Simulation summary

* Ir2HgO6 (P-31m), neutral Hg-on-Ir antisite, 27-atom cell, from the pure elements: LDA (remark: doubtful: it includes the strain energy of another functional's geometry) defect formation energy 2.66 eV
* orthorhombic GeSe, bromine atom occupying a selenium lattice site, 1 in 16: HSE06 calculated widest gap near the Fermi level 1.066 eV, calculated gap between filled and empty levels 0.000 eV [lab value: undoped GeSe (orthorhombic, Pnma): band gap = 1.16 eV]
* Sn2GeSiO8 (Imm2), neutral F interstitial, 36-atom cell: r²SCAN+D3(BJ)-ATM net spin moment of the cell 1 μB, largest spin moment on one atom 0.552 μB
* LuMoO<sub>4</sub>Cl (P-1), (010) surface plane, 11.9 Å film: HISS+SOC calculated band gap 4.65 eV